Computed values

BaSrRhCu (R3m); r2SCAN+rVV10; ħω_p: 2.04 eV; Fermi velocity v_F (rms): 3.61 ×10⁵ m/s; product of resistivity and mean free path: 49.1 ×10⁻¹⁶ Ω m²; lowest Drude plasma frequency: 1.83 eV; largest principal plasma frequency: 2.40 eV; ρλ along the most favorable axis: 40.9 ×10⁻¹⁶ Ω m²